DFT results

Task: estimate the rev-vdW-DF2 result for CH3COH on the (111) surface of platinum.
Answer: d(C_ads–Pt_surf), shortest 1.92 Å, C-H bond length of the adsorbed species 1.10 Å, d(C–C) in the adsorbate 1.49 Å, C-O bond length of the adsorbed species 1.30 Å and O-H bond length of the adsorbed species 1.02 Å